Calculated properties

When TaBF8 [No. 4] is calculated with r²SCAN+rVV10, the volume is 14.2 Å³/atom.